{"compound": "AlB2-type TaB2", "space_group": "P6/mmm", "system": "-1% biaxial strain in the (11-20) plane", "method": "DFT-PBEsol", "ε⊥ (normal to the (112̄0) plane) [%]": 0.591}
{"compound": "trigonal Ge₅Si", "space_group": "P3m1, No. 156", "system": "+1.5% biaxial strain parallel to (112̄0)", "method": "DFT-PBEsol", "ε⊥ (normal to the (112̄0) plane) [%]": -0.648}
{"compound": "rhombohedral AlBN₂", "space_group": "R3m, No. 160", "system": "-2% biaxial strain parallel to (112̄0)", "method": "DFT-PBEsol", "ε⊥ (normal to the (112̄0) plane) [%]": 1.356}
{"compound": "moissanite-6H (carborundum)", "system": "+1.6% biaxial strain parallel to (112̄0)", "method": "DFT-PBEsol", "ε⊥ (normal to the (112̄0) plane) [%]": -0.495}
{"compound": "trigonal ordered AlP₀.₅As₀.₅", "space_group": "P3m1, No. 156", "system": "+1.2% biaxial strain parallel to (112̄0)", "method": "DFT-PBEsol", "ε⊥ (normal to the (112̄0) plane) [%]": -0.774}
{"compound": "trigonal YGaN₂", "space_group": "P3m1, No. 156", "system": "-1.5% biaxial strain parallel to (112̄0)", "method": "DFT-PBEsol", "ε⊥ (normal to the (112̄0) plane) [%]": 1.727}
{"compound": "rhombohedral B₂AsSb", "space_group": "R3m, No. 160", "system": "+3% biaxial strain parallel to (112̄0)", "method": "DFT-PBEsol", "ε⊥ (normal to the (112̄0) plane) [%]": -0.877}
{"compound": "rhombohedral Ca₂PI", "space_group": "R3̄m, No. 166", "system": "-1.6% biaxial strain parallel to (112̄0)", "method": "DFT-PBEsol", "ε⊥ (normal to the (112̄0) plane) [%]": 0.912}